First-principles data

Task: estimate the transition-state theory on r2SCAN+rVV10 result for the reaction [C4H9O3P]H* + MoOCl4 → [C4H9O3P]MoOCl3* + HCl at a full inhibitor layer of butylphosphonic acid (bound by BuPO3H2 + OH* → PC4H10O3* + H2O; 3.4 per nm²), less one molecule per cell, on non-crystalline SiO2 with 4.1 surface OH groups per square nanometer (1.45 nm² periodic slab, gas held at 10 Pa) (remark: not checked against measurements; a chelated product may be lower; from a constrained structure, not a true saddle; one patch of a glass that a learned potential made; the products lie above the transition state; the slab has a lower form; with estimated vibrations).
Answer: log10 of the net rate per site in s⁻¹ at 250 °C, for this reaction in the absence of competing ones -4.2, log10 of the net rate per site in s⁻¹ at 400 °C, for this reaction in the absence of competing ones -2.6 and log10 of the net rate per site in s⁻¹ at 550 °C, for this reaction in the absence of competing ones -1.6